Computed values

compound, space group, case, theory, result, measured
NbTeBr2Cl, P2/c, -, r²SCAN+D4, net magnetization 0.0 μ_B/atom, -
Li3SmTl4, Pmma, -, r2SCAN, V/N 23 Å3/atom, -
orthorhombic CsInBr₂, Cmcm, -, r2SCAN, net magnetization 0.0 μ_B/atom, -
BaBiTaO6, P-6c2, -, r2SCAN, net magnetization 0.0 μ_B/atom, -
B3 aluminum phosphide, -, -, r²SCAN+rVV10, net magnetization 0.0 μ_B/atom, -
rhombohedral LiBi₃O₆, R-3, -, HSE06, calculated Eg^dir 3.11 eV, -
rhombohedral K₄BeP₂, R-3m, "gap: HSE06, wavelength: 589, thickness: 500", r²SCAN with independent particles and HSE06's gap, spread of the absorption onset energy E_onset between polarisations 0.10 eV; α(589 nm) 0.08 per μm; theoretical maximum solar cell efficiency for a film 500 nm thick 9.3 %; IPA optical dielectric constant 4.47, -
hexagonal WRh₃, P6₃/mmc, -, PBE, net magnetization 0.0 μ_B/atom, -
CsRbPaF7, Cmme, -, r²SCAN+rVV10, mass density 4.57 g/cc; energy relative to competing phases 67 meV atom⁻¹; energy of cohesion 5.21 eV/atom, -
trigonal BeHfN₂, P3m1, -, PBE, mass density 8.51 g/cc; energy relative to competing phases 138 meV atom⁻¹; energy of cohesion 6.39 eV/atom, -
hexagonal CrNiAs, P-62m, -, r²SCAN+rVV10, calculated electronic band gap 0.0 eV, -
Cs2InAlH6, C2/m, -, HSE06, calculated Eg^dir 1.48 eV, -
La2Au7Sb3, R32, -, PBE, mass density 11.86 g/cc; energy relative to competing phases 35 meV atom⁻¹; energy of cohesion 3.67 eV/atom; DOS(EF) 0.30 per eV per atom, -
orthorhombic strontium iodide (SrI₂), Pnma, -, the RPA on formation and cohesion (on PBEsol's orbitals), formation energy from exact exchange plus RPA correlation (EXX+RPA) -1.92 eV/atom; E_coh (RPA) 3.11 eV/atom, "SrI2 (Pbca): formation enthalpy = -558.1 kJ/mol (298 K), cohesive energy = 3.23 eV per atom (heats of formation)"
orthorhombic iron oxyfluoride (FeOF), Pmn2₁, transition: Néel, "r²SCAN fit to orders, Monte Carlo", Néel temperature from energy mapping 569 K, "FeOF (rutile, P42/mnm): Néel temperature = 315 K (approximate, Mössbauer)"
AgNbO3, Pm-3m, -, r²SCAN+rVV10, ΔEf -2.1 eV/atom, -